## NaMnGeF5 (space group C2/c)
r2SCAN+SOC results
magnetocrystalline anisotropy coefficient: 0.0061 MJ/m³
magnetocrystalline energy: 0.0046 meV per magnetic atom

## IrMgO₆Rh₂ (space group R3, rhombohedral)
DFT (r2SCAN) results
O c-axis RMS displacement at 298 K: 0.069 Å
O RMS displacement ⊥ c at 298 K: 0.064 Å

## (Gd₀.₃₇₅La₀.₆₂₅)₂Sn₂O₇ (space group Fd3̄m, cubic), random alloy
DFT (r2SCAN) results
ΔE_mix: 1.0 meV per atom
interaction parameter Ω: 0.024 eV per shared site
net magnetic spin moment μ_spin: 0.00 μB/atom

## ordered PbZr₀.₂₅Ti₀.₇₅O₃ (space group I4mm, tetragonal), Ti(Zr) defect, at the chemical potential limit most favorable to the defect
r2SCAN with HSE06 band edges results
remark: further charges may be stable; Its formation energy is below zero at every Fermi level, so either the crystal takes up this defect in bulk, or a competing phase that would limit it isn't listed
ΔHf (EF = E_VBM + Eg/2): -0.26 eV

## Br₄HgSn₂ (space group Cc, monoclinic)
r2SCAN+rVV10 results
Hg-site Vzz: 4.11 ×10²¹ V/m²
asymmetry parameter of the electric field gradient at Hg: 0.87
Hg quadrupolar coupling constant CQ (absolute value): 38.5 MHz
highest nuclear quadrupole resonance frequency of mercury: 21.5 MHz

## Tb(0001)/BiPO₄(101̄0) stack
r2SCAN+rVV10 results
interface dipole: -1.90 eV

## CoKSe₃U (space group Cmcm, orthorhombic)
r2SCAN+rVV10 shifted to the HSE06 gap results
optical absorption coefficient for vertical transitions at a wavelength of 589 nm: 18 per μm

## scandium orthoniobate (ScNbO₄) (space group Pnc2, orthorhombic), Sc(Nb) defect, at the chemical potential limit most favorable to the defect
r2SCAN with HSE06 band edges results
ΔHf (EF = E_VBM + Eg/2): 0.97 eV

## CdC₆O₄Cl₂·3H₂O (space group C2/c, monoclinic), electrons
HSE06+SOC results
Seebeck coefficient (1e+21 cm⁻³ doping, 300 K): -92 μV/K

## AlCuIn (space group P4/nmm, tetragonal)
DFT (r2SCAN) results
energy above hull (E_hull): 61 meV per atom

## PbI₂/Bi₂Te₂Se bilayer
r2SCAN+rVV10 with HSE06 band edges results
conduction band lineup (PbI₂ measured from Bi₂Te₂Se): 0.746 eV

## Ge₃La₂Pd₄Y (space group P4̄m2, tetragonal)
DFT (r2SCAN) results
B/G: 5.04

## CoAuF5 (space group C2/c), 197Au Mössbauer spectrum
DFT (r2SCAN) results
Mössbauer quadrupole splitting of gold: -1.96 mm/s
Au-site Vzz: -18.3 ×10²¹ V/m²
asymmetry parameter of the electric field gradient at Au: 0.23

## Cs₂I₆Pd (space group Fm3̄m, cubic), holes
HSE06+SOC results
Seebeck coefficient (1e+18 cm⁻³ doping, 900 K): -154 μV/K
Seebeck coefficient (1e+19 cm⁻³ doping, 900 K): -83 μV/K
Seebeck coefficient (1e+20 cm⁻³ doping, 900 K): 296 μV/K
Seebeck coefficient (1e+21 cm⁻³ doping, 900 K): 184 μV/K

## Ba(PF6)F (space group P-1), interstitial Ba, in the growth that favours it most
r2SCAN with HSE06 band edges results
remark: further charges may be stable
ΔHf (EF = E_VBM + Eg/2): 3.72 eV

## Au₄Mg₃Y (space group P4/mmm, tetragonal)
DFT (r2SCAN) results
Au-site Vzz: 2.81 ×10²¹ V/m²
asymmetry parameter of the electric field gradient at Au: 0.98
Au quadrupolar coupling constant CQ (absolute value): 37.2 MHz
highest nuclear quadrupole resonance frequency of gold: 21.4 MHz